DFT results

Crystal & System & Theory & Remark & Projection of the CBM state onto W [%] & CB edge exchange splitting (minority spin minus majority spin) [eV] \\
\hline
Zn2SnO4 (P4122) doped with W on 6.25% of the Sn sites (7.7×10²⁰ cm⁻³) & periodically repeated neutral dopants, lattice constants fixed at the undoped r2SCAN values, no SOC & LAK on r²SCAN geometries & not checked against measurements; dopant states pin the Fermi level, so the carrier count is an estimate & 1.0 & 0.008 \\